Calculated properties

Mo$_2$SrO$_7$ [P2$_1$/c] by DFT (r2SCAN) -> E$_f$ -2.42 eV per atom
TcCuO$_4$ [I$\bar{4}$] by r²SCAN+U -> E$_f$ -1.34 eV per atom
Bi(IO3)(SO4) [P21/c] by DFT (r2SCAN) -> E$_f$ -1.03 eV per atom
ordered Hf$_{0.5}$Zr$_{0.5}$N [P6$_3$/mmc], without spin polarization by DFT (r2SCAN) -> E$_f$ -1.97 eV per atom
MnNi4Ga3 [R-3m] by DFT (r2SCAN) -> E$_f$ -0.37 eV per atom
Be6SiO8 [Pnma] by DFT (r2SCAN) -> E$_f$ -2.95 eV per atom
BaGe$_2$Te$_3$Se$_2$ [Fd$\bar{3}$m] by r²SCAN+rVV10 -> E$_f$ -0.67 eV per atom
RuTiO$_4$ [P2$_1$/c] by DFT (r2SCAN) -> E$_f$ -2.23 eV per atom
Tc$_2$ReMo [P4$_2$/mmc] by DFT (r2SCAN) -> E$_f$ 0.06 eV per atom
NbTlI$_3$Br$_2$Cl [P1] by r²SCAN+rVV10 -> E$_f$ -0.85 eV per atom
Ni2In-type AlZr$_2$ by DFT (PBEsol) -> E$_f$ -0.37 eV per atom
NiLi$_2$O$_3$ [C2/m] by r²SCAN+U -> E$_f$ -1.60 eV per atom
GaNiCoFe [F$\bar{4}$3m] by DFT (r2SCAN) -> E$_f$ -0.26 eV per atom
ordered SnTe$_{0.8}$Se$_{0.2}$ [I4/m] by r²SCAN+rVV10 -> E$_f$ -0.30 eV per atom
Al$_4$Ga$_3$Ag$_2$TlSe$_{12}$ [P2$_1$] by DFT (r2SCAN) -> E$_f$ -0.79 eV per atom
Bi$_3$In [Im$\bar{3}$m] by r²SCAN+rVV10 -> E$_f$ 0.04 eV per atom